Simulation summary

Formula, Symmetry, Case, Functional, Remark, Surface energy per unit area [J/m²], measured
MnCu2, P-3m1, "(0001) surface, 18.7 Å film", DFT-LDA, doubtful, 2.08, -
dhcp aluminium(0001) slab, -, t_film = 4.7 Å, DFT (PBE), -, 0.75, Al (Fm-3m): mean surface energy = 1.08 J/m² (polycrystal)
CuBiOTe(100) slab, P4/nmm, t_film = 6.0 Å, PET-OMAD-S (machine-learned potential), -, 0.50, -
α-caesium chloride(110) slab, Pm-3m, t_film = 5.7 Å, PBE+D3(BJ), doubtful: it includes the strain energy of another functional's geometry, 0.24, -
magnesium silicon diphosphide (MgSiP2), R-3m, "(10-10) facet, t_film = 4.1 Å", DFT (PBE), -, 0.66, -
B1 silver monochloride(001) slab, -, t_film = 21.8 Å, r2SCAN meta-GGA, -, 0.23, -
cubic cadmium(II) telluride(110) slab, F-43m, t_film = 13.8 Å, DFT (PBEsol), -, 0.28, -
GaInO3(11-20) slab, R3c, t_film = 5.3 Å, DFT (PBEsol), -, 1.22, -
beta-trigermanium tetranitride(0001) slab, P6_3/m, t_film = 7.7 Å, DFT (PBEsol), -, 2.16, -
BaAl2P2(11-20) slab, P6_3/mmc, t_film = 4.0 Å, MACE-MPA-0 (machine-learned potential), -, 0.46, -
Ga3Al2P4As(010) slab, Cm, t_film = 7.8 Å, r2SCAN meta-GGA, doubtful: it includes the strain energy of another functional's geometry, 0.90, -
ordered Mg0.6Zn0.4O(100) slab, C2/m, t_film = 13.1 Å, PBE+D3(BJ), doubtful: it includes the strain energy of another functional's geometry, 3.00, -